RPBE predicts that Ti on the Si site at the (110) twin boundary in MnP-type NiSi (one solute atom per 0.68 nm²) (remark: not checked against measurements) has an energy of the solute at its most stable segregation site minus that on a substitutional site in bulk NiSi of -0.91 eV.